PET-MAD-S 1.6 (machine-learned potential) predicts that hexagonal close-packed Ti ([0001]–[1-100] shear strain: +1.8%) has an E_strained − E_unstrained of 0.415 meV atom⁻¹ and a shear stress τ of 0.430 GPa.

PET-MAD-S 1.6+D3(BJ) (machine-learned potential) gives trigonal Mo2S3Se (P3m1) (under uniaxial strain of -3% in the [0001] direction) an E_strained − E_unstrained of 3.183 meV atom⁻¹ and a uniaxial stress σ (positive in tension) of -1.924 GPa.

PBE predicts that β-N4Sn3 (P63/m) (under uniaxial strain of +1% in the [0001] direction) has an E_strained − E_unstrained of 1.127 meV atom⁻¹ and a uniaxial stress σ (positive in tension) of 2.053 GPa.

GFN1-xTB (tight binding) predicts that InGa5P3As3 (Cm) (-0.75% biaxial strain in the (001) plane) has an E_strained − E_unstrained of 0.957 meV atom⁻¹ and an average in-plane stress (σ_xx + σ_yy)/2 (tensile > 0) of -0.883 GPa.

PBE predicts that orthorhombic SSeSn2 (Pmm2) ((001)-plane biaxial strain: +1%) has an E_strained − E_unstrained of 1.317 meV atom⁻¹ and an average in-plane stress (σ_xx + σ_yy)/2 (tensile > 0) of 0.849 GPa.

GFN1-xTB (tight binding) predicts that orthorhombic CoNi3Si8 (Cmmm) (+1% (001) biaxial strain, out-of-plane dimension fixed) has an E_strained − E_unstrained of 2.059 meV atom⁻¹ and an average in-plane stress (σ_xx + σ_yy)/2 (tensile > 0) of 2.236 GPa.

GFN1-xTB (tight binding) gives rhombohedral Al2AsP (R3m) ((11-20)-plane biaxial strain: +1.5%) an E_strained − E_unstrained of 3.947 meV atom⁻¹ and an average in-plane stress (σ_xx + σ_yy)/2 (tensile > 0) of 1.938 GPa.

SevenNet-0 (machine-learned potential) predicts that brookite (O2Ti) ((001)-plane biaxial strain: -0.5%) has an E_strained − E_unstrained of 0.476 meV atom⁻¹ and an average in-plane stress (σ_xx + σ_yy)/2 (tensile > 0) of -1.389 GPa.

r2SCAN+D4 predicts that hexagonal Al2SSe (P-6m2) (+1.6% (0001) biaxial strain, out-of-plane dimension fixed) has an E_strained − E_unstrained of 4.948 meV atom⁻¹ and an average in-plane stress (σ_xx + σ_yy)/2 (tensile > 0) of 2.099 GPa.

PBEsol gives rhombohedral B2BaO6Zr (R-3) (+2% (0001) biaxial strain, out-of-plane dimension fixed) an E_strained − E_unstrained of 9.099 meV atom⁻¹ and an average in-plane stress (σ_xx + σ_yy)/2 (tensile > 0) of 5.746 GPa.

MACE-MPA-0 (machine-learned potential) gives σ-AlTa2 (P42/mnm) (under uniaxial strain of +0.5% in the [110] direction) an E_strained − E_unstrained of 0.291 meV atom⁻¹ and a uniaxial stress σ (positive in tension) of 1.097 GPa.

MACE-MPA-0 (machine-learned potential) predicts that rutile MnO2 (-1.5% (100) biaxial strain, out-of-plane dimension fixed) has an E_strained − E_unstrained of 5.266 meV atom⁻¹ and an average in-plane stress (σ_xx + σ_yy)/2 (tensile > 0) of -6.006 GPa.

PET-OMAD-S (machine-learned potential) gives cubic BiNb6Sb (Pm-3) ((001)-plane biaxial strain: -1.5%) an E_strained − E_unstrained of 8.664 meV atom⁻¹ and an average in-plane stress (σ_xx + σ_yy)/2 (tensile > 0) of -5.145 GPa.

PBEsol gives triclinic GeN4O2Si2Ti (P1) (under uniaxial strain of +2.4% in the [010] direction) an E_strained − E_unstrained of 3.657 meV atom⁻¹ and a uniaxial stress σ (positive in tension) of 3.788 GPa.

PBEsol gives monoclinic CuO8S2Sb (Pm) (-2.4% (001) biaxial strain, out-of-plane dimension fixed) an E_strained − E_unstrained of 7.089 meV atom⁻¹ and an average in-plane stress (σ_xx + σ_yy)/2 (tensile > 0) of -3.261 GPa.

Vashishta (force field) predicts that orthorhombic tridymite (O2Si) (C2221) (+2% (001) biaxial strain, out-of-plane dimension fixed) has an E_strained − E_unstrained of 2.320 meV atom⁻¹ and an average in-plane stress (σ_xx + σ_yy)/2 (tensile > 0) of 1.224 GPa.

MACE-MPA-0 (machine-learned potential) predicts that 19H-CSi (under uniaxial strain of +3% in the [0001] direction) has an E_strained − E_unstrained of 14.88 meV atom⁻¹ and a uniaxial stress σ (positive in tension) of 14.72 GPa.

PET-MAD-S 1.6 (machine-learned potential) gives rhombohedral As2Mo2O (R-3m) (under uniaxial strain of +3% in the [0001] direction) an E_strained − E_unstrained of 7.856 meV atom⁻¹ and a uniaxial stress σ (positive in tension) of 3.719 GPa.

PET-MAD-S 1.6 (machine-learned potential) gives rhombohedral O6SiSnZn2 (R3) ((0001)-plane biaxial strain: +2.4%) an E_strained − E_unstrained of 16.21 meV atom⁻¹ and an average in-plane stress (σ_xx + σ_yy)/2 (tensile > 0) of 10.39 GPa.

PBE+D3(BJ) gives orthorhombic I2N2TiZr (Pmm2) (uniaxially strained by -2.4% along [100], zero transverse strain) an E_strained − E_unstrained of 7.090 meV atom⁻¹ and a uniaxial stress σ (positive in tension) of -4.087 GPa.

SevenNet-l3i5 (machine-learned potential) predicts that orthorhombic AlCdInO4 (Imma) ([001]–[100] shear strain: +3.38%) has an E_strained − E_unstrained of 3.423 meV atom⁻¹ and a shear stress τ of 2.584 GPa.

SevenNet-0 (machine-learned potential) predicts that tetragonal PPbSY (P4/mmm) ((001)-plane biaxial strain: +2.4%) has an E_strained − E_unstrained of 15.00 meV atom⁻¹ and an average in-plane stress (σ_xx + σ_yy)/2 (tensile > 0) of 3.873 GPa.

MEAM (force field) gives orthorhombic Fe2MnNi9 (Cmmm) ((001)-plane biaxial strain: -0.5%) an E_strained − E_unstrained of 0.446 meV atom⁻¹ and an average in-plane stress (σ_xx + σ_yy)/2 (tensile > 0) of -1.276 GPa.

MACE-MPA-0 (machine-learned potential) predicts that CoAg (P-6m2) (-3% uniaxial strain along [11-20], other dimensions held) has an E_strained − E_unstrained of 11.19 meV atom⁻¹ and a uniaxial stress σ (positive in tension) of -8.632 GPa.

LDA predicts that trigonal Ge2Sc2Te5 (P-3m1) ((0001)-plane biaxial strain: +0.75%) has an E_strained − E_unstrained of 0.895 meV atom⁻¹ and an average in-plane stress (σ_xx + σ_yy)/2 (tensile > 0) of 0.701 GPa.

PBE predicts that monoclinic GeSi2 (Cm) (under uniaxial strain of +1.6% in the [010] direction) has an E_strained − E_unstrained of 2.280 meV atom⁻¹ and a uniaxial stress σ (positive in tension) of 1.972 GPa.

PBEsol predicts that a sheet of Pb2SSe (biaxially strained in plane by +1.5%) has an E_strained − E_unstrained of 4.332 meV atom⁻¹ and an avg. in-plane σ_2D (tension > 0) of 0.982 N/m.

LDA gives hexagonal MoS2Se2W (P-6m2) (under uniaxial strain of -2% in the [1-100] direction) an E_strained − E_unstrained of 5.013 meV atom⁻¹ and a uniaxial stress σ (positive in tension) of -4.463 GPa.

r2SCAN predicts that tetragonal Al5Cu3Pt2 (P4/mmm) ((001)-plane biaxial strain: +0.75%) has an E_strained − E_unstrained of 1.008 meV atom⁻¹ and an average in-plane stress (σ_xx + σ_yy)/2 (tensile > 0) of 1.408 GPa.

PBEsol predicts that Ni2Al5 (I4/mmm) (-1.2% uniaxial strain along [110]) (remark: doubtful) has an E_strained − E_unstrained of 0.664 meV atom⁻¹.

GFN1-xTB (tight binding) gives hexagonal As2Ga3P (P63mc) ((10-10)-plane biaxial strain: +1.6%) an E_strained − E_unstrained of 4.454 meV atom⁻¹ and an average in-plane stress (σ_xx + σ_yy)/2 (tensile > 0) of 1.875 GPa.

rigid-ion Morse (force field) gives tetragonal BaCaO6Ti2 (I-42m) ((100)-plane biaxial strain: +2.4%) (remark: doubtful) an E_strained − E_unstrained of 14.65 meV atom⁻¹ and an average in-plane stress (σ_xx + σ_yy)/2 (tensile > 0) of 7.751 GPa.